Calculated properties

compound	system	functional	remark	defect-induced initial-state Zr 3d core-level shift for one atom 1.8 Å from the defect center [eV]	defect-induced initial-state Zr 3d core-level shift for one atom 1.9 Å from the defect center [eV]	defect-induced initial-state O 1s core-level shift for one atom 1.9 Å from the defect center [eV]	defect-induced initial-state O 1s core-level shift for one atom 2.0 Å from the defect center [eV]	defect-induced initial-state O 1s core-level shift for one atom 2.1 Å from the defect center [eV]	defect-induced initial-state Zr 3d core-level shift for one atom 2.4 Å from the defect center [eV]
a-ZrO₂ on a-Al₂O₃	O vacancy (charge 0; 4.2 Å into the amorphous ZrO2 from the interface; nearest its centre are Zr at 1.8 Å, Zr at 1.9 Å and O at 1.9 Å) in a stack	PBEsol on HSE06 geometries	atoms' shifts narrowly missed their lab check; one small model of the interface; includes a wider rearrangement of the stack	-0.35	-0.59	-0.11	0.09	0.19	-0.20